Measurements on NaNbO3 (Pbcm) find a bulk modulus of 157.5 GPa (298 K). At the DFT (r2SCAN) level, sodium niobate (phase Q) shows an incompressibility of 98 GPa.
At the DD-r2SCANH level, Mg(ClO$_4$)$_2$·2H$_2$O (#12) shows an excess of the smallest direct bandgap over the fundamental bandgap at the DD-r2SCANH level of 0.03 eV.
According to r2SCANh, ordered SnTa$_{0.5}$Nb$_{0.5}$P$_3$O$_{12}$ (#146) has an E$_f$ of -2.48 eV per atom.
According to r2SCANh, the cesium copper vanadium selenide CsCu$_2$VSe$_4$ (#40) has an E$_f$ of -0.90 eV per atom.
According to r2SCAN+rVV10, the potassium gadolinium iodide K$_3$GdI$_6$ (#14) has a density of 4.03 g/cc, a decomposition energy ΔE$_d$ (compound minus competing phases) of 13 meV atom⁻¹ and a cohesive energy per atom of 3.24 eV per atom.
According to HSE06+MBD-FI (on r2SCAN+rVV10's structures), the niobium nickel sulfide Nb$_2$NiS$_5$ (#63) (scheme: MBD-FI, parts: layers) has an exfoliation energy at the HSE06+MBD-FI level of 17.6 meV/Å^2.
At the DFT (r2SCAN) level, Sc$_4$NiIr$_2$ intermetallic (#166) shows a total magnetic moment per atom of 0.00 μB/atom.
At the r2SCAN+rVV10 level, the lanthanum gold chloride La$_4$AuCl$_3$ (#166) shows a density of 6.79 g/cc, a decomposition energy ΔE$_d$ (compound minus competing phases) of 92 meV atom⁻¹, a cohesive energy per atom of 4.69 eV per atom and a Fermi-level density of states of 0.86 per eV per atom.
At the DFT (r2SCAN) level, the zirconium zinc sulfide Zr$_4$Zn$_2$S (#12) shows a density of 6.45 g/cc, a decomposition energy ΔE$_d$ (compound minus competing phases) of 33 meV atom⁻¹, a cohesive energy per atom of 4.79 eV per atom and a Fermi-level density of states of 0.87 per eV per atom.
At the hybrid DFT (HSE06) level, In$_3$S$_2$Sb (#9) shows a calculated E$_{gap}$ of 0.61 eV.
According to hybrid DFT (HSE06), laihunite (Fe$_3$O$_8$Si$_2$) has a calculated minimum direct band gap of 1.43 eV.
At the DFT (PBEsol) level, Ni2Ir (Cmcm) shows a shear modulus G of 127 GPa and an E-modulus of 331 GPa.